Computed values

With DFT-PBEsol, we obtain for a (100) slab of SrPd4Bi2 intermetallic (P42/mnm) (12.3 Å thick) (remark: doubtful) a density of states within about 0.2 eV of the Fermi level of 0.588 states/eV per atom.

With DFT-HSE06, we obtain for a (101) slab of SrNi4Sn2 intermetallic (I4/mcm) (13.7 Å thick) a density of states within about 0.2 eV of the Fermi level of 0.415 states/eV per atom.

Calculations on a (101) slab of TiW2 intermetallic (I4/mmm) (11.9 Å thick) with TASK yield a density of states within about 0.2 eV of the Fermi level of 0.719 states/eV per atom.

With rev-vdW-DF2, we obtain for the (100) surface of HfTaSi (P4/nmm) (5.7 Å film) a density of states within about 0.2 eV of the Fermi level of 1.089 states/eV per atom.

Calculations on HfCu2 intermetallic (I4/mmm) with DFT (LDA) yield a density of states within about 0.2 eV of the Fermi level of 0.487 states/eV per atom and a mean Fermi velocity of 2.817 10⁵ m/s.

With DFT-HSE06, we obtain for half-Heusler HoAuPb a density of states within about 0.2 eV of the Fermi level of 1.734 states/eV per atom, a spin polarisation near the Fermi level of -76.43 % and a largest spin moment on one atom of 3.366 μB.

With DFT-PBEsol, we obtain for Zr5Fe4Rh intermetallic (P4/mmm) a density of states within about 0.2 eV of the Fermi level of 0.647 states/eV per atom, a spin polarisation near the Fermi level of 36.80 % and a largest spin moment on one atom of 0.682 μB.

Calculations on a (100) slab of Co3Si (cobalt silicide) (Cmcm) (9.3 Å thick) with BLYP yield a density of states within about 0.2 eV of the Fermi level of 1.053 states/eV per atom, a spin polarisation near the Fermi level of -49.58 % and a largest spin moment on one atom of 1.484 μB.